DFT results

half-Heusler TaPtGa, +2% uniaxial strain along [110] by PET-OMAD-S (machine-learned potential) → average volume per atom 18.1 Å³/atom
ordered Ba$_{0.25}$Sr$_{0.75}$Mg (Im$\bar{3}$m) by r2SCAN → polycrystalline longitudinal elastic wave velocity v$_l$ 3.599 km/s, aggregate shear-wave velocity V$_S$ 2.077 km/s, Debye temperature (elastic) 204.0 K
HfNb$_2$CN$_2$ (I4mm) by MACE-MPA-0 (machine-learned potential) → average volume per atom 11.4 Å³/atom
InGaAl2P2Sb2 (P2) by revTPSS → ΔE$_f$ -0.17 eV atom⁻¹
MnSTe (F-43m) by HISS → frequency of the lowest Γ-point optical mode (negative values denote imaginary frequencies) 111.7 cm-1
LaTiAs2 (R-3m) by PBEsol → C$_{13}$ 75.90 GPa, C$_{33}$ 149.0 GPa, C$_{44}$ 76.78 GPa, free-carrier plasma energy averaged over all directions 3.607 eV, basal-plane Drude plasma energy ħω_p 3.402 eV, c-axis Drude plasma frequency 3.986 eV
Ca2PdZnP2 (P-6m2) by MACE-MPA-0 (machine-learned potential) (remark: without LO-TO splitting) → highest optical phonon frequency at Γ 286 cm-1
CrAu$_2$ (P6$_3$/mmc) by r2SCAN (remark: not the ground state) → density of states within about 0.2 eV of the Fermi energy 0.519 states/eV per atom, spin polarization around the Fermi energy 26.76 %, maximum spin magnetic moment on a single atom 3.945 Bohr magnetons